Simulation summary

| Crystal | Symmetry | System | Theory | Remark | Result |
|---|---|---|---|---|---|
| hexagonal AlW2C | P63/mmc, No. 194 | (10-10)-plane biaxial strain: -0.75% | optB88-vdW | - | density of states within about 0.2 eV of the Fermi level 0.641 states/eV per atom; energy relative to the unstrained cell 1.541 meV/atom; mean in-plane stress, positive in tension -2.871 GPa |
| cubic SnRh2Cd | Fm-3m, No. 225 | - | DFT (PBEsol) | - | density of states within about 0.2 eV of the Fermi level 0.651 states/eV per atom; mean Fermi velocity 3.782 10⁵ m/s |
| tetragonal AgNi2Cr | P4/mmm, No. 123 | P = 5 GPa | DFT-LDA | - | density of states within about 0.2 eV of the Fermi level 0.862 states/eV per atom; mean Fermi velocity 3.423 10⁵ m/s |
| tetragonal AlCaSr2 | P4mm, No. 99 | - | r2SCAN meta-GGA | - | density of states within about 0.2 eV of the Fermi level 0.886 states/eV per atom |
| rutile WO2 | P42/mnm, No. 136 | (100)-plane biaxial strain: +0.5% | DFT (PBEsol) | - | density of states within about 0.2 eV of the Fermi level 0.257 states/eV per atom; Drude plasma energy (mean over directions) 4.241 eV; resistivity times mean free path, ρλ (mean over directions) 15.93 10⁻¹⁶ Ω m²; energy relative to the unstrained cell 0.649 meV/atom; mean in-plane stress, positive in tension 1.880 GPa |
| hexagonal AuCaSb | P63mc, No. 186 | - | WC | - | density of states within about 0.2 eV of the Fermi level 0.060 states/eV per atom |
| rhombohedral GaLiNiSr | R3m, No. 160 | - | HSE06 hybrid DFT | - | density of states within about 0.2 eV of the Fermi level 0.596 states/eV per atom; mean Fermi velocity 5.011 10⁵ m/s |
| tetragonal Hf3Te2 | I4/mmm, No. 139 | +1.5% [100] uniaxial strain | DFT (PBEsol) | - | density of states within about 0.2 eV of the Fermi level 0.502 states/eV per atom |
| rhombohedral RhNi3Ta2 | R-3m, No. 166 | - | vdW-DF-C09 | doubtful: the average over energy may be far from the value at the Fermi level itself, and can even change the other way | density of states within about 0.2 eV of the Fermi level 1.159 states/eV per atom |
| Ba2Ir | P63mc | - | r2SCAN+SOC | - | density of states within about 0.2 eV of the Fermi level 0.675 states/eV per atom |
| tetragonal IrCaN | P42/mmc, No. 131 | - | DFT (PBEsol) | - | density of states within about 0.2 eV of the Fermi level 0.390 states/eV per atom |
| cubic GaRe3 | Fm-3m, No. 225 | - | DFT-LDA | - | density of states within about 0.2 eV of the Fermi level 0.875 states/eV per atom; shear modulus (Hill average) 75.15 GPa; Young's modulus (Hill average) 209.6 GPa; elastic constant C11 377.9 GPa; elastic constant C12 307.1 GPa; elastic constant C44 123.7 GPa |